Computed values

compound & space group & theory & E$_{form}$ [eV atom⁻¹] \\
\hline
C1 N1 Nb4 & I$\bar{4}$m2, tetragonal & GGA-PBEsol & -0.70 \\